Simulation summary

TiW3N4 in Imm2 by r2SCAN meta-GGA => cell parameter a 2.859 Å, b-axis lattice constant 11.29 Å, unit-cell parameter c 4.951 Å, volumetric mass density 13.62 g/cm3, mean NN distance 2.155 Å, minimum distance between any two atoms 2.149 Å
HgTe3Zn2 in Cc, (010) surface, 13.2 Å film by r2SCAN meta-GGA => surface energy per unit area 0.23 J/m2
Mg3S4Te2Zn3 in P3m1, bromine substitutional on sulfur (BrS) (site 2 of 4), 1 in 12 by HSE06 hybrid DFT (remark: doubtful: the k-mesh, or the interpolation on it, may be too coarse) => calculated largest spacing between adjacent energy levels near the Fermi level 1.061 eV
Hf5Si4 in P63/mcm, As substituting for Si (8-fold site), 6.25% As by GAM => mean density of states in a window of roughly ±0.4 eV centred on EF 0.411 states/eV per atom
B3Fe7 in P6_3mc, sulfur substitutional on boron (SB), 1 in 12 by r2SCAN meta-GGA => mean density of states in a window of roughly ±0.4 eV centred on EF 0.535 states/eV per atom, electron spin polarization in an energy window around EF -38.18 %, net spin magnetic moment per cell 60.24 μB, largest atomic spin magnetic moment 2.432 μB
Cu8P in I4/mmm, (100) surface, 7.6 Å film by r2SCAN meta-GGA => E_vac − EF 4.47 eV
fcc ruthenium monohydride, titanium substitutional on ruthenium (TiRu), 1 in 16 by DFT-LDA (remark: doubtful: it includes the strain energy of another functional's geometry) => energy of substitution -2.41 eV
Hf4SSe3Te4 in Pm, scandium substitutional on hafnium (ScHf) (site 3 of 4), 1 in 8 by r²SCAN+D3(BJ) => cell parameter a 6.677 Å, b-axis lattice constant 3.821 Å, unit-cell parameter c 13.10 Å, mean dopant-site bond length (CN = 6) 2.759 Å, relative change in volume per atom -0.660 %
HfSe4Te in P2/m, two-dimensional structure, 3 layers by rVV10 => average electron effective mass 0.16 m0
Au4Ca2Ga3Mg in P-4m2, lithium substitutional on gold (LiAu) (site 1 of 3), 1 in 16 by r2SCAN meta-GGA => mean density of states in a window of roughly ±0.4 eV centred on EF 0.447 states/eV per atom
O4SSe3Te4 in Cm by SCAN0 (remark: doubtful: it includes the strain energy of another functional's geometry) => E_mix (ref. TeOSe and TeOS, both P21/m) 0.721 meV per atom
HfCoNiIn in F-43m, Fe substituting for Ni, 1 in 8 by HSE06 hybrid DFT => energy of substitution 2.00 eV
AgNi2VS4 in P-42m by HSE06 hybrid DFT => largest atomic spin magnetic moment 0.944 μB
CdCl6InRb in P312, neutral vacancy on the chlorine sublattice (VCl), 27-atom cell by GGA-PBEsol => net spin magnetic moment per cell 1 μB, largest atomic spin magnetic moment 0.292 μB
TiMoAl4 in I-4m2, neutral Mo vacancy, 48-atom cell, from the pure elements by GGA-PBEsol (remark: doubtful: it relaxed to a cell whose proportions differ from the given one's by over 8%) => ΔEf 0.40 eV
Mn3O8Te in C2/m by r2SCAN meta-GGA (remark: not the ground state) => mean density of states in a window of roughly ±0.4 eV centred on EF 0.142 states/eV per atom, electron spin polarization in an energy window around EF 97.60 %, largest atomic spin magnetic moment 3.370 μB